First-principles data

According to LDA, a neutral Ta-on-Ir antisite in TaIrZn2 [I-4m2] (32-atom cell, from the pure elements) (remark: doubtful: it includes the strain energy of another functional's geometry) has a defect formation energy of 2.87 eV.

At the r²SCAN level, the Co3Ru2(110) surface [Immm, No. 71] (8.4 Å thick layer) shows a mean distance to the nearest neighbour of 2.451 Å, a distance between the film's outermost nuclei of 6.326 Å and a shortest distance between two atoms of 2.384 Å.

At the LDA level, SnTiSr2O6 [Fm-3m, No. 225] (remark: doubtful: it includes the strain energy of another functional's geometry) shows an energy of formation of -3.05 eV/atom.

At the r²SCAN level, a neutral missing vanadium atom (Va_V) in NiV3Ta2 [R-3m, No. 166] (supercell size: 24 atoms) shows a mean outward shift of the defect site's first shell of neighbours of -0.104 Å and a largest shift of a host atom of 0.156 Å.

According to optB88-vdW, FeSc2S4 [I41/amd, No. 141] has a density of states within about 0.4 eV of the Fermi level of 0.472 states/eV per atom, a spin polarisation near the Fermi level of -93.38 % and a largest spin moment on one atom of 3.180 μB.

According to r²SCAN, In4AuAg5Sb4 [P-1, No. 2] (remark: doubtful: the cells may differ in a second way, such as a distortion that only some of them made, so their differences needn't come from the stated change) has a density of states within about 0.4 eV of the Fermi level of 0.320 states/eV per atom.

According to LDA, Nb6C5N [P-31m, No. 162] (remark: doubtful: it includes the strain energy of another functional's geometry) has an energy of formation of -0.77 eV/atom.

According to HSE06, BiYO2F2 [P-4m2, No. 115] has a lattice constant a of 3.885 Å and a lattice constant c of 5.571 Å.

According to HSE12s, neutral interstitial O (O_i) in Sc2GeTe [R-3m, No. 166] (supercell size: 28 atoms) has a density of states within about 0.4 eV of the Fermi level of 0.119 states/eV per atom.

According to OFR2, a neutral Al vacancy in Mo2Al [P-3m1] (27-atom cell) has a density of states within about 0.4 eV of the Fermi level of 0.532 states/eV per atom.

According to SevenNet-0 (machine-learned potential), a neutral missing Ge atom (v_Ge) (next to 2 Ge, 5 Pt and 1 W) in Pt2WGe3 [Pmc21, No. 26] (vs. pure elements, 24 atoms/cell) (remark: doubtful: it relaxed to a cell whose proportions differ from the given one's by over 8%) has a defect formation energy of 1.12 eV.

According to r²SCAN, a neutral missing La atom (v_La) (10-fold site) in Sn5La2 [P2/m, No. 10] (supercell size: 28 atoms) has a mean outward shift of the defect site's first shell of neighbours of -0.111 Å and a largest shift of a host atom of 0.277 Å.

According to PET-OMat-S+D3(BJ) (machine-learned potential), HfZrPd2Ge2 [Pmn21] has a bulk modulus of 162 GPa.

According to PET-OMat-S (machine-learned potential), Ti5C4N [Immm, No. 71] has an energy of formation of -1.08 eV/atom.

According to SevenNet-l3i5 (machine-learned potential), a neutral missing In atom (v_In) (site 1 of 3) in In8RhSc2 [P4/mmm, No. 123] (vs. pure elements, 33 atoms/cell) has a defect formation energy of 0.55 eV.

According to PET-OMat-S+D3(BJ) (machine-learned potential), InGa3As4 [Amm2] has a volume of 25.7 Å³/atom.